When trigonal Ba3SrCo2O9 (P-3m1) is calculated with PET-OMat-S (machine-learned potential), the atomic volume is 15.0 Å^3/atom. We ran PBEsol on rhombohedral Nb4W2CoNi (R-3m) and found that its atomic volume is 15.4 Å^3/atom. We ran r2SCAN on monoclinic YbPt5 (Cm) and found that its atomic volume is 17.1 Å^3/atom. We ran PBEsol on rhombohedral MoTi2NbN4 (R3m) and found that its atomic volume is 9.7 Å^3/atom. We ran r2SCAN on tetragonal Mo5Pd (P4/mmm) and found that its atomic volume is 15.7 Å^3/atom. We ran r²SCAN+D3(BJ) on Sc3SnP2 (P63/mmc) and found that its atomic volume is 20.4 Å^3/atom. We ran r2SCAN on HfMo3Ti2N6 (P3m1) and found that its atomic volume is 10.2 Å^3/atom. We ran r2SCAN on monoclinic SrY2Se4 (P2/m) and found that its atomic volume is 30.4 Å^3/atom. We ran SG4 on rhombohedral Zn4Hg3Se3Te4 (R3m) (+2% (0001) biaxial strain) and found that its atomic volume is 28.9 Å^3/atom. When rhombohedral Al5Sb4As (R-3m) is calculated with HSE12s, the atomic volume is 22.1 Å^3/atom. We ran HSE06 on tetragonal Sr2Pd3CdBi4 (P-4m2) and found that its atomic volume is 26.5 Å^3/atom. We ran HSE06+D3 on triclinic C6Br8O4 (P-1) (pressurized to 3 GPa) and found that its atomic volume is 18.7 Å^3/atom.